- ordered Mg0.5Zn0.5S [No. 26]: DFT-HSE06 formation energy -1.26 eV atom⁻¹
- Ag2NOF7 [No. 4]: BSE on r2SCAN linear dichroism at the O 1s absorption edge 11.84 Mb, Bethe-Salpeter exciton binding energy Eb of the first O 1s absorption peak 4.9 eV
- HgSn4 [No. 191]: G0W0 from r2SCAN G0W0 electron lifetime at 2 eV 10.7 fs, hot-electron inelastic mean free path at 2 eV calculated with G0W0 14.7 nm, hot-electron inelastic mean free path at 5 eV calculated with G0W0 3.1 nm, inelastic lifetime τ of 2 eV holes in the G0W0 approximation 8.4 fs, hot-hole inelastic mean free path λh at 2 eV from one-shot GW 9.2 nm
- ZnGa5P6 [No. 8]: DFT-PBEsol average volume per atom 19.9 Å3/atom
- hexagonal VB2: linear response in r2SCAN EPC constant λ 0.32
- MgAl2As2Se [No. 31]: r2SCAN+rVV10 shear elastic modulus 32 GPa, tensile modulus 84 GPa
- Sc2Pt6B [No. 225]: DFT-PBEsol average volume per atom 14.9 Å3/atom
- As2Te [No. 164]: optB86b-vdW calculated density 6.18 g/cc, formation energy with respect to competing phases 32 meV/atom, density of states at the Fermi energy 0.07 per eV per atom
- Cu2Si [Fm-3m]: DFT-r2SCAN magnetic moment per atom 0.00 μB per atom
- Tb3Al [No. 221]: DFT-r2SCAN r2SCAN logarithmically averaged phonon energy ħω_log 9.6 meV, r2SCAN London penetration depth λL in the clean limit 67 nm, intrinsic coherence length ξ0 from r²SCAN 67 nm, relative width of the superconducting gap distribution on the Fermi surface (r2SCAN functional) 41 %, λ⟨ω²⟩ (r2SCAN) 100 meV²
- Ba3BN3 [No. 19], temperature: 900, bands: hse06, carriers: electrons, doping: 19: strained cells' levels (r2SCAN, without spin-orbit coupling) deformation potential constant E1 for electrons 2.3 eV
- CdZnInOF5 [No. 33]: DFT-HSE06 computed band-gap energy 3.74 eV
- Ca2(O2)F2 [No. 12]: the Bethe-Salpeter equation for an X-ray absorption spectrum (on r2SCAN's bands) X-ray absorption cross section at the first maximum of the oxygen K edge from the Bethe–Salpeter equation 5.31 Mb
- K2SrBeI4Br2 [No. 36]: DFT-HSE06 computed lowest direct bandgap 5.07 eV, bandgap calculated with spin–orbit coupling (SOC) 4.82 eV
- W2RhIr [No. 25]: DFT-r2SCAN magnetic moment per atom 0.00 μB per atom
- Ca3La3Bi2Te4 [No. 164]: Meep, on r2SCAN wire grid polarizer contrast ratio at 248 nm 38.3 dB, pass-axis transmittance of the wire grid at 248 nm 43 %
- K5MnZrNbO5F6 [P-421m]: PBEsol+U high-frequency dielectric constant ε∞ 3.19, min. optical phonon freq. (Γ point) 35 cm^-1, highest Γ-point phonon frequency including LO–TO splitting 852 cm^-1, largest principal Born effective charge of Zr 7.52 e, highest principal index of refraction 1.86
- La4GeI5 [No. 12]: r2SCAN+rVV10 shear elastic modulus 14 GPa, tensile modulus 37 GPa
- Hf5Si3B [P63/mcm], (10-12) surface: DFT-r2SCAN vacuum work function 3.97 eV
- TiZnSb2 [I-42d], gap: own, wavelength: 589, thickness: 500: r2SCAN with independent particles and r2SCANh's gap, at long wavelengths static refractive index in the independent-particle approximation 3.97, Δn(ω→0) in the IPA 0.070
- Bi2Cu3PdO7 [P2/m]: DFT-r2SCAN magnetic moment per atom 0.00 μB per atom
- Pd2P3S [Pbcn]: DFT-HSE06 computed lowest direct bandgap 1.49 eV
- WMoI4 [Cmc21], (311) surface: DFT-r2SCAN (remark: may be polar) γ_surf 0.11 J/m2
- Cs2LiAs7 [No. 160]: DFT-HSE06 computed band-gap energy 1.53 eV